h-BN (space group P63/mmc), -0.8% uniaxial strain along [1-100] by r2SCAN -> average electron effective mass 0.55 m_e